dried a-SiO₂ substrate with strained Si exposed at the surface and free OH at 1.4 groups/nm², aniline adsorbed, supercell area 1.45 nm², p_gas = 10 Pa by transition-state theory on optB88-vdW//r2SCAN+rVV10 (remark: not checked against measurements; one patch of a glass that a learned potential made; the slab has a lower form) => log10 θ_eq of the intact molecule at 250 °C, neglecting reactions 0.0
amorphous TiO₂ with 4.1 OH/nm², functionalized by O-H* + MoO₂Cl₂ → O-MoO₂Cl* + HCl, H2 adsorbed, supercell area 1.46 nm², p_gas = 10 Pa by transition-state theory on rev-vdW-DF2//r2SCAN+rVV10 (remark: not checked against measurements; one patch of a glass that a learned potential made; the precursor's own reaction is doubtful) => log10 θ_eq of the intact molecule at 250 °C, neglecting reactions -7.2
clean Ru(0001) surface, (cyclopentadienyl)tris(dimethylamido)hafnium adsorbed on a full inhibitor layer of butanal (bound by butanal → C4H7O* + ½ H2; 3.8 per nm²), less one molecule per cell,, supercell area 1.57 nm², p_gas = 10 Pa by transition-state theory on optB88-vdW//r2SCAN+rVV10 (remark: not checked against measurements; the inhibitors move aside, over an unknown barrier; with estimated vibrations) => log10 θ_eq of the intact molecule at 250 °C, neglecting reactions -5.1
bare W(110), Mo(CO)6 adsorbed on a full inhibitor layer of 2,2,6,6-tetramethyl-3,5-heptanedione (enol) (bound by Hthd → C11H19O2* + ½ H2; 1.3 per nm²), 1.48 nm² cell, gas at 10 Pa by transition-state theory on optB88-vdW//r2SCAN+rVV10 (remark: not checked against measurements; it binds more strongly between the inhibitors; its electronic state is in doubt; with estimated vibrations) => log10 θ_eq of the intact molecule at 250 °C, neglecting reactions -6.9
non-crystalline Al₂O₃ with 7.2 surface OH groups per square nanometer, HfCl4 adsorbed on a full inhibitor layer of aniline (bound by aniline + OH* → C6H6N* + H2O; 4.5 per nm²), less one molecule per cell,, supercell area 1.11 nm², p_gas = 10 Pa by transition-state theory on ωB97M-V//r2SCAN+rVV10 (remark: not checked against measurements; one patch of a glass that a learned potential made; the slab has a lower form; with estimated vibrations) => log10 θ_eq of the intact molecule at 250 °C, neglecting reactions 0.0
amorphous Si₃N₄, surface groups: 4.3 NH₂/nm² + 4.3 NH/nm², H2O adsorbed on a full inhibitor layer of HCOOH (bound by HCOOH + NH2* → CHO2* + NH3; 4.3 per nm²), supercell area 1.16 nm², p_gas = 10 Pa by transition-state theory on r2SCAN+rVV10 (remark: this method missed its lab check on layers' densities and losses; one patch of a glass that a learned potential made; the slab has a lower form) => log10 θ_eq of the intact molecule at 250 °C, neglecting reactions -6.4
clean TiN(100) surface, bis(ethylbenzene)molybdenum adsorbed on a full inhibitor layer of butanal (bound by butanal → C4H7O* + ½ H2; 5.6 per nm²), supercell area 1.78 nm², p_gas = 10 Pa by transition-state theory on r2SCAN+rVV10 (remark: not checked against measurements; its electronic state is in doubt; with estimated vibrations) => log10 θ_eq of the intact molecule at 250 °C, neglecting reactions -8.8
clean Mo(110) surface, HfCl4 adsorbed on a full inhibitor layer of (dimethylamino)trimethylsilane (bound by SiMe3(NMe2) → SiC5H14N* + ½ H2; 2.0 per nm²), supercell area 1.54 nm², p_gas = 10 Pa by transition-state theory on optB88-vdW//r2SCAN+rVV10 (remark: not checked against measurements; it binds more strongly between the inhibitors; with estimated vibrations) => log10 θ_eq of the intact molecule at 250 °C, neglecting reactions -8.1
amorphous HfO2 with 6.7 OH per nm², 3-hexyne adsorbed, 1.19 nm² cell, gas at 10 Pa by transition-state theory on optB88-vdW//r2SCAN+rVV10 (remark: not checked against measurements; one patch of a glass that a learned potential made) => log10 θ_eq of the intact molecule at 250 °C, neglecting reactions -3.9
clean Cu(111) surface, HfCl4 adsorbed on a full inhibitor layer of pivalic acid (bound by tBuCOOH → C5H9O2* + ½ H2; 3.4 per nm²), supercell area 1.48 nm², p_gas = 10 Pa by transition-state theory on r2SCAN+rVV10 (remark: not checked against measurements; with estimated vibrations) => log10 θ_eq of the intact molecule at 250 °C, neglecting reactions -10.1